Calculated properties

According to PBEsol, intermetallic RuPtCu₂Al₈ in #21 (-2.25% (001) biaxial strain) has a calculated band gap of 0.0 eV.